Calculated properties

r2SCAN-L run on NbW7 (P4/mmm, no. 123), +1.2% uniaxial strain parallel to [110] finished: density of states within about 0.2 eV of the Fermi energy = 0.362 states/eV per atom
rMS-RPBEl run on Ta2CrTe6 (C2/m) finished: total magnetic moment per atom = 0.34 μ_B/atom